Calculated properties

1. 4H-SiC, Bi_Si (site 1 of 2), 1 in 16: PBEsol substitution energy E_sub 6.51 eV
2. Mo3TiSe3Te5 [P3m1], Bi_Se (site 3 of 3), 1 in 9: MACE-MPA-0 (machine-learned potential) (remark: doubtful: it includes the strain energy of another functional's geometry) substitution energy E_sub 1.83 eV
3. AgZr [R-3m], Sc_Zr, 1 in 16: PET-OMAD-S (machine-learned potential) substitution energy E_sub -0.16 eV
4. WZrC [P3m1], Mo_Zr, 1 in 9: PET-OMat-S (machine-learned potential) substitution energy E_sub 0.85 eV
5. Si3Se2O4 [C2], B_Si (4-fold site), 1 in 9: PBE substitution energy E_sub 1.89 eV
6. Hg2Cd4SSe5 [P3m1], Te_Se (site 5 of 5), 1 in 15: PBE (remark: doubtful: it includes the strain energy of another functional's geometry) substitution energy E_sub 0.36 eV
7. W3MoS8 [Pmm2], Br substituting for S (site 1 of 4), 1 in 16: PBE+D3(BJ) substitution energy E_sub 1.94 eV
8. Ge3Si3N8 [R-3m], Sb substituting for Si, 1 in 6: PBEsol (remark: doubtful) substitution energy E_sub 6.37 eV
9. Al6NiPt3 [P3m1], Cu_Pt (site 2 of 3), 1 in 9: PBEsol substitution energy E_sub 1.85 eV
10. YKC4 [C2/m], Ca_Y, 1 in 6: RPBE (remark: doubtful: it includes the strain energy of another functional's geometry) substitution energy E_sub 2.63 eV
11. Mo3WSeTe7 [P3m1], Cr_Mo (site 3 of 3), 1 in 12: rVV10 substitution energy E_sub 0.67 eV
12. CuPt-ordered In0.5Ga0.5As, Cd_In, 1 in 7: MACE-MPA-0+D3(BJ) (machine-learned potential) substitution energy E_sub 0.27 eV
13. ZnNi4Zr [F-43m], Ti_Zr, 1 in 4: PBE (remark: doubtful: it includes the strain energy of another functional's geometry) substitution energy E_sub 0.68 eV
14. Cd2HgZnTe4 [P3m1], As substituting for Te (next to 3 Hg and 1 Zn), 1 in 16: LDA (remark: doubtful: it includes the strain energy of another functional's geometry) substitution energy E_sub 0.84 eV
15. VZr3C4 [Pm-3m], Ti_V, 1 in 4: PBEsol substitution energy E_sub -1.62 eV
16. Zr3SiO8 [Cmmm], Bi_Zr (site 2 of 2), 1 in 6: AM05 (remark: doubtful: it includes the strain energy of another functional's geometry) substitution energy E_sub 7.39 eV